Simulation summary

Within r2SCAN+rVV10, (ZrO2)0.83(WO3)0.17 glass (remark: a learned potential made the glass; this method failed its lab check; its conductivities tend to be low) is found to have a thermal conductivity at 600 K from Allen-Feldman theory of 1.06 W/(m K).
Si0.67Al0.33O0.485N0.9 glass was studied in r2SCAN+rVV10 (remark: a learned potential made the glass; this method failed its lab check; its conductivities tend to be low), where its thermal conductivity at 600 K from Allen-Feldman theory equals 1.69 W/(m K).
(ZnO)0.699(Al2O3)0.075(SiO2)0.14(SnO2)0.086 glass was studied in r2SCAN+rVV10 (remark: a learned potential made the glass; this method failed its lab check; its conductivities tend to be low), where its thermal conductivity at 100 K from Allen-Feldman theory equals 0.428 W/(m K), its thermal conductivity at 150 K from Allen-Feldman theory equals 0.555 W/(m K), its thermal conductivity at 200 K from Allen-Feldman theory equals 0.638 W/(m K), its thermal conductivity at 250 K from Allen-Feldman theory equals 0.694 W/(m K), its thermal conductivity at 400 K from Allen-Feldman theory equals 0.783 W/(m K) and its thermal conductivity at 500 K from Allen-Feldman theory equals 0.810 W/(m K).
Within r2SCAN+rVV10, (ZrO2)0.76(HfO2)0.12(TiO2)0.12 glass (remark: a learned potential made the glass; this method failed its lab check; its conductivities tend to be low) is found to have a thermal conductivity at 100 K from Allen-Feldman theory of 0.467 W/(m K), a thermal conductivity at 150 K from Allen-Feldman theory of 0.678 W/(m K), a thermal conductivity at 200 K from Allen-Feldman theory of 0.831 W/(m K), a thermal conductivity at 250 K from Allen-Feldman theory of 0.939 W/(m K), a thermal conductivity at 400 K from Allen-Feldman theory of 1.11 W/(m K) and a thermal conductivity at 500 K from Allen-Feldman theory of 1.16 W/(m K).
As21Se79 glass was studied in r2SCAN+rVV10 (remark: a learned potential made the glass; this method failed its lab check; its conductivities tend to be low), where its thermal conductivity at 100 K from Allen-Feldman theory equals 0.123 W/(m K), its thermal conductivity at 150 K from Allen-Feldman theory equals 0.129 W/(m K), its thermal conductivity at 200 K from Allen-Feldman theory equals 0.132 W/(m K), its thermal conductivity at 250 K from Allen-Feldman theory equals 0.134 W/(m K), its thermal conductivity at 400 K from Allen-Feldman theory equals 0.135 W/(m K) and its thermal conductivity at 500 K from Allen-Feldman theory equals 0.136 W/(m K).
Within r2SCAN+rVV10, (ZnO)0.533(ZrO2)0.304(Ga2O3)0.087(SnO2)0.076 glass (remark: a learned potential made the glass; this method failed its lab check; its conductivities tend to be low) is found to have a thermal conductivity at 100 K from Allen-Feldman theory of 0.487 W/(m K), a thermal conductivity at 150 K from Allen-Feldman theory of 0.654 W/(m K), a thermal conductivity at 200 K from Allen-Feldman theory of 0.768 W/(m K), a thermal conductivity at 250 K from Allen-Feldman theory of 0.846 W/(m K), a thermal conductivity at 400 K from Allen-Feldman theory of 0.966 W/(m K) and a thermal conductivity at 500 K from Allen-Feldman theory of 1.00 W/(m K).
Within r2SCAN+rVV10, Ge10Sb8Te82 glass (remark: a learned potential made the glass; this method failed its lab check; its conductivities tend to be low) is found to have a thermal conductivity at 600 K from Allen-Feldman theory of 0.138 W/(m K).
Within r2SCAN+rVV10, (HfO2)0.876(Sc2O3)0.124 glass (remark: a learned potential made the glass; this method failed its lab check; its conductivities tend to be low) is found to have a thermal conductivity at 100 K from Allen-Feldman theory of 0.401 W/(m K), a thermal conductivity at 150 K from Allen-Feldman theory of 0.566 W/(m K), a thermal conductivity at 200 K from Allen-Feldman theory of 0.692 W/(m K), a thermal conductivity at 250 K from Allen-Feldman theory of 0.783 W/(m K), a thermal conductivity at 400 K from Allen-Feldman theory of 0.930 W/(m K) and a thermal conductivity at 500 K from Allen-Feldman theory of 0.975 W/(m K).
Within r2SCAN+rVV10, (HfO2)0.841(SiO2)0.133(Y2O3)0.026 glass (remark: a learned potential made the glass; this method failed its lab check; its conductivities tend to be low) is found to have a thermal conductivity at 600 K from Allen-Feldman theory of 0.908 W/(m K).
Within r2SCAN+rVV10, (Y2O3)0.242(HfO2)0.385(ZrO2)0.373 glass (remark: a learned potential made the glass; this method failed its lab check; its conductivities tend to be low) is found to have a thermal conductivity at 600 K from Allen-Feldman theory of 1.06 W/(m K).
Ge9Sb15Te32S44 glass was studied in r2SCAN+rVV10 (remark: a learned potential made the glass; this method failed its lab check; its conductivities tend to be low), where its thermal conductivity at 100 K from Allen-Feldman theory equals 0.136 W/(m K), its thermal conductivity at 150 K from Allen-Feldman theory equals 0.144 W/(m K), its thermal conductivity at 200 K from Allen-Feldman theory equals 0.148 W/(m K), its thermal conductivity at 250 K from Allen-Feldman theory equals 0.150 W/(m K), its thermal conductivity at 400 K from Allen-Feldman theory equals 0.152 W/(m K) and its thermal conductivity at 500 K from Allen-Feldman theory equals 0.153 W/(m K).
Si51C28N15H6 glass (at.%, 2.191 g/cm3) was studied in r2SCAN+rVV10 (remark: a learned potential made the glass; this method failed its lab check; its conductivities tend to be low), where its thermal conductivity at 100 K from Allen-Feldman theory equals 0.346 W/(m K), its thermal conductivity at 150 K from Allen-Feldman theory equals 0.521 W/(m K), its thermal conductivity at 200 K from Allen-Feldman theory equals 0.644 W/(m K), its thermal conductivity at 250 K from Allen-Feldman theory equals 0.728 W/(m K), its thermal conductivity at 400 K from Allen-Feldman theory equals 0.863 W/(m K) and its thermal conductivity at 500 K from Allen-Feldman theory equals 0.905 W/(m K).
(La2O3)0.252(Sc2O3)0.187(TiO2)0.331(ZrO2)0.23 glass was studied in r2SCAN+rVV10 (remark: a learned potential made the glass; this method failed its lab check; its conductivities tend to be low), where its thermal conductivity at 100 K from Allen-Feldman theory equals 0.419 W/(m K), its thermal conductivity at 150 K from Allen-Feldman theory equals 0.592 W/(m K), its thermal conductivity at 200 K from Allen-Feldman theory equals 0.717 W/(m K), its thermal conductivity at 250 K from Allen-Feldman theory equals 0.804 W/(m K), its thermal conductivity at 400 K from Allen-Feldman theory equals 0.939 W/(m K) and its thermal conductivity at 500 K from Allen-Feldman theory equals 0.980 W/(m K).
Si0.89La0.11O1.391N0.37 glass was studied in r2SCAN+rVV10 (remark: a learned potential made the glass; this method failed its lab check; its conductivities tend to be low), where its thermal conductivity at 600 K from Allen-Feldman theory equals 1.07 W/(m K).
Within r2SCAN+rVV10, amorphous Ta59Bi41 oxide (remark: a learned potential made the glass; this method failed its lab check; its conductivities tend to be low) is found to have a thermal conductivity at 100 K from Allen-Feldman theory of 0.311 W/(m K), a thermal conductivity at 150 K from Allen-Feldman theory of 0.415 W/(m K), a thermal conductivity at 200 K from Allen-Feldman theory of 0.493 W/(m K), a thermal conductivity at 250 K from Allen-Feldman theory of 0.551 W/(m K), a thermal conductivity at 400 K from Allen-Feldman theory of 0.648 W/(m K) and a thermal conductivity at 500 K from Allen-Feldman theory of 0.679 W/(m K).
Ge10Sb11Se79 glass was studied in r2SCAN+rVV10 (remark: a learned potential made the glass; this method failed its lab check; its conductivities tend to be low), where its thermal conductivity at 600 K from Allen-Feldman theory equals 0.134 W/(m K).
amorphous Sn31Ge28In22Ga19 oxide was studied in r2SCAN+rVV10 (remark: a learned potential made the glass; this method failed its lab check; its conductivities tend to be low), where its thermal conductivity at 600 K from Allen-Feldman theory equals 0.830 W/(m K).
Within r2SCAN+rVV10, amorphous SiO₂-La₂O₃ (molar ratio 87:13) (remark: a learned potential made the glass; this method failed its lab check; its conductivities tend to be low) is found to have a thermal conductivity at 600 K from Allen-Feldman theory of 0.826 W/(m K).
Within r2SCAN+rVV10, (SnO2)0.52(ZnO)0.35(WO3)0.13 glass (remark: a learned potential made the glass; this method failed its lab check; its conductivities tend to be low) is found to have a thermal conductivity at 100 K from Allen-Feldman theory of 0.431 W/(m K), a thermal conductivity at 150 K from Allen-Feldman theory of 0.569 W/(m K), a thermal conductivity at 200 K from Allen-Feldman theory of 0.663 W/(m K), a thermal conductivity at 250 K from Allen-Feldman theory of 0.729 W/(m K), a thermal conductivity at 400 K from Allen-Feldman theory of 0.832 W/(m K) and a thermal conductivity at 500 K from Allen-Feldman theory of 0.864 W/(m K).
Within r2SCAN+rVV10, (Ta2O5)0.449(BaO)0.217(ZrO2)0.188(GeO2)0.145 glass (remark: a learned potential made the glass; this method failed its lab check; its conductivities tend to be low) is found to have a thermal conductivity at 100 K from Allen-Feldman theory of 0.333 W/(m K), a thermal conductivity at 150 K from Allen-Feldman theory of 0.443 W/(m K), a thermal conductivity at 200 K from Allen-Feldman theory of 0.523 W/(m K), a thermal conductivity at 250 K from Allen-Feldman theory of 0.583 W/(m K), a thermal conductivity at 400 K from Allen-Feldman theory of 0.684 W/(m K) and a thermal conductivity at 500 K from Allen-Feldman theory of 0.718 W/(m K).
Within r2SCAN+rVV10, amorphous Si62Al38 oxynitride with 62% N (remark: a learned potential made the glass; this method failed its lab check; its conductivities tend to be low) is found to have a thermal conductivity at 600 K from Allen-Feldman theory of 1.65 W/(m K).
Within r2SCAN+rVV10, Si23As11Te8Se58 glass (remark: a learned potential made the glass; this method failed its lab check; its conductivities tend to be low) is found to have a thermal conductivity at 600 K from Allen-Feldman theory of 0.134 W/(m K).
Within r2SCAN+rVV10, (Ga2O3)0.28(SiO2)0.4(WO3)0.267(In2O3)0.053 glass (remark: a learned potential made the glass; the cells have voids; this method failed its lab check; its conductivities tend to be low) is found to have a thermal conductivity at 600 K from Allen-Feldman theory of 0.630 W/(m K).
Within r2SCAN+rVV10, Ge14Te50Se36 glass (remark: a learned potential made the glass; the alloy has partly unmixed; this method failed its lab check; its conductivities tend to be low) is found to have a thermal conductivity at 100 K from Allen-Feldman theory of 0.122 W/(m K), a thermal conductivity at 150 K from Allen-Feldman theory of 0.126 W/(m K), a thermal conductivity at 200 K from Allen-Feldman theory of 0.127 W/(m K), a thermal conductivity at 250 K from Allen-Feldman theory of 0.128 W/(m K), a thermal conductivity at 400 K from Allen-Feldman theory of 0.129 W/(m K) and a thermal conductivity at 500 K from Allen-Feldman theory of 0.129 W/(m K).
Within r2SCAN+rVV10, amorphous Ge40As26Se34 (remark: a learned potential made the glass; this method failed its lab check; its conductivities tend to be low) is found to have a thermal conductivity at 100 K from Allen-Feldman theory of 0.179 W/(m K), a thermal conductivity at 150 K from Allen-Feldman theory of 0.193 W/(m K), a thermal conductivity at 200 K from Allen-Feldman theory of 0.199 W/(m K), a thermal conductivity at 250 K from Allen-Feldman theory of 0.202 W/(m K), a thermal conductivity at 400 K from Allen-Feldman theory of 0.206 W/(m K) and a thermal conductivity at 500 K from Allen-Feldman theory of 0.207 W/(m K).
Within r2SCAN+rVV10, (SiO2)0.701(B2O3)0.26(Li2O)0.039 glass (remark: a learned potential made the glass; this method failed its lab check; its conductivities tend to be low) is found to have a thermal conductivity at 100 K from Allen-Feldman theory of 0.401 W/(m K), a thermal conductivity at 150 K from Allen-Feldman theory of 0.553 W/(m K), a thermal conductivity at 200 K from Allen-Feldman theory of 0.664 W/(m K), a thermal conductivity at 250 K from Allen-Feldman theory of 0.747 W/(m K), a thermal conductivity at 400 K from Allen-Feldman theory of 0.903 W/(m K) and a thermal conductivity at 500 K from Allen-Feldman theory of 0.964 W/(m K).
Within r2SCAN+rVV10, (ZrO2)0.78(Y2O3)0.22 glass (remark: a learned potential made the glass; this method failed its lab check; its conductivities tend to be low) is found to have a thermal conductivity at 600 K from Allen-Feldman theory of 1.16 W/(m K).
Within r2SCAN+rVV10, amorphous In95Sn5 oxide (remark: a learned potential made the glass; this method failed its lab check; its conductivities tend to be low) is found to have a thermal conductivity at 100 K from Allen-Feldman theory of 0.459 W/(m K), a thermal conductivity at 150 K from Allen-Feldman theory of 0.602 W/(m K), a thermal conductivity at 200 K from Allen-Feldman theory of 0.700 W/(m K), a thermal conductivity at 250 K from Allen-Feldman theory of 0.766 W/(m K), a thermal conductivity at 400 K from Allen-Feldman theory of 0.864 W/(m K) and a thermal conductivity at 500 K from Allen-Feldman theory of 0.892 W/(m K).
Within r2SCAN+rVV10, amorphous Ta73Ti17Si10 oxide (remark: a learned potential made the glass; this method failed its lab check; its conductivities tend to be low) is found to have a thermal conductivity at 600 K from Allen-Feldman theory of 0.834 W/(m K).
amorphous In78Zn13Sn9 oxide was studied in r2SCAN+rVV10 (remark: a learned potential made the glass; this method failed its lab check; its conductivities tend to be low), where its thermal conductivity at 100 K from Allen-Feldman theory equals 0.459 W/(m K), its thermal conductivity at 150 K from Allen-Feldman theory equals 0.604 W/(m K), its thermal conductivity at 200 K from Allen-Feldman theory equals 0.704 W/(m K), its thermal conductivity at 250 K from Allen-Feldman theory equals 0.772 W/(m K), its thermal conductivity at 400 K from Allen-Feldman theory equals 0.872 W/(m K) and its thermal conductivity at 500 K from Allen-Feldman theory equals 0.901 W/(m K).
Within r2SCAN+rVV10, B26C48N26 glass (3.254 g/cm3) (remark: a learned potential made the glass; the glass is under strong stress; this method failed its lab check; its conductivities tend to be low) is found to have a thermal conductivity at 600 K from Allen-Feldman theory of 3.36 W/(m K).
Within r2SCAN+rVV10, (In2O3)0.29(ZnO)0.465(SnO2)0.245 glass (remark: a learned potential made the glass; this method failed its lab check; its conductivities tend to be low) is found to have a thermal conductivity at 600 K from Allen-Feldman theory of 0.889 W/(m K).